Formula & System & Theory & Remark & Gallium-71 quadrupolar coupling C_Q [MHz] \\
\hline
a-InGaZnO4 model prepared by cooling at 270 K/ps & Ga atom (bonded to 5 O at 1.86 to 2.05 Å), pristine, quenched model 4 & r2SCAN with semicore states & such values missed their lab check; a learned potential made the glass & 7.6 \\